formula & space group & system & theory & remark & result \\
\hline
α-quartz SiO2 & - & vacancy-vacancy pair (VSi–VO), charge state 0 & r2SCAN & the pair came apart as it relaxed & Bader charge of O (one atom 2.7 Å from the defect's centre, the higher in value of 2 sorts there) -0.83 e; Bader charge of O (one atom 2.8 Å from the defect's centre) -1.61 e; Bader charge of O (one atom 3.2 Å from the defect's centre) -1.61 e; Bader charge of O (one atom 3.6 Å from the defect's centre) -1.61 e; Bader charge of O (one atom 3.7 Å from the defect's centre) -1.61 e; Bader charge of Si (one atom 3.8 Å from the defect's centre) 3.21 e \\
hydroxylated (0001) surface of α-Al2O3 with a bridging OH density of 15.3 nm⁻² & - & O atom (bonded to C; accepting 2 H bonds from O) of intact adsorbed CF3COOH, adsorbate coverage of 0.73 per nm² & r²SCAN on r²SCAN+rVV10 geometries & partly dissociated, with a bond stretched by over 18% & Bader charge of O (ground state) -1.21 e; Bader charge of O (with the core hole, counting its charge) -0.68 e; adsorbate's gain of Bader electrons with the core hole (which overstates the charge transfer) 0.11 \\
hydroxylated m-HfO2(-111) slab with 2.3 singly coordinated and 2.3 bridge-bonded OH groups per nm² of surface & - & surface O atom (bonded to 2 H and Hf; donating an H bond to O; 0.4 Å above the adsorbate-free surface's top heavy atom) beside reacted tBuCOOH (split into C5H9O2 (on Hf) and H (on O)), adsorbate coverage of 0.76 per nm² & r²SCAN on r²SCAN+rVV10 geometries & other products may be lower & Bader charge of O (ground state) -1.35 e; Bader charge of O (with the core hole, counting its charge) -0.91 e \\
bixbyite In2O3 & Ia-3 & Al on In's site, charge 0, on the In site with 6 O at 2.18 Å, atom: O with 1 Al at 1.98 Å and 3 In at 2.16 to 2.24 Å, 2.0 Å from the defect & r2SCAN & - & Bader charge of O (ground state) -1.38 e; change in the Bader charge of O (from the perfect crystal) -0.09 e \\
HfZrO4 & Pc & W on Hf's site, polar orthorhombic phase, Hf and Zr in alternate (001) planes, charge +2 & r2SCAN & - & Bader charge of O (one atom 1.8 Å from the defect's centre) -1.13 e; Bader charge of O (mean over 4 atoms 2.0 Å from the defect's centre) -1.24 e; Bader charge of O (mean over 2 atoms 2.2 Å from the defect's centre) -1.29 e; Bader charge of O (one atom 3.3 Å from the defect's centre) -1.31 e; Bader charge of O (one atom 3.4 Å from the defect's centre) -1.31 e; Bader charge of Zr (mean over 2 atoms 3.4 Å from the defect's centre) 2.67 e \\
Mo(110), with half a layer of O in threefold hollows (2×1) & - & O atom (in C6H15O3Si; bonded to C and Si; one of 2 alike) of reacted Si(OEt)4 (split into C6H15O3Si (on Mo and O) and C2H5O (on Mo)), coverage 0.89 per nm² & r²SCAN on r²SCAN+rVV10 geometries & other products may be lower & Bader charge of O (ground state) -1.40 e \\
InGaZnO4 & P2/m & Sn on Ga's site next to a vacancy of Zn, Ga and Zn ordered in rows, charge -1 & r2SCAN & - & Bader charge of O (mean over 2 atoms 2.9 Å from the defect's centre) -1.29 e; Bader charge of O (one atom 3.4 Å from the defect's centre, the lower in value of 2 sorts there) -1.30 e; Bader charge of O (one atom 3.4 Å from the defect's centre, the higher in value of 2 sorts there) -1.22 e; Bader charge of Ga (one atom 3.6 Å from the defect's centre) 1.92 e; Bader charge of O (one atom 3.6 Å from the defect's centre) -1.31 e; Bader charge of Ga (one atom 3.7 Å from the defect's centre) 1.92 e \\
hydroxylated monoclinic ZrO2(-111), with 4.5 bridging OH per nm² & - & O atom (bonded to Ru; accepting an H bond from O; one of 2 alike) of intact adsorbed RuO4, coverage 0.75 per nm² & r²SCAN on r²SCAN+rVV10 geometries & a bond of the surface opens; less sure, as electrons probably drifted into a level that the hole pulls down & Bader charge of O (with the core hole, counting its charge) -0.48 e; adsorbate's gain of Bader electrons with the core hole (which overstates the charge transfer) 0.57 \\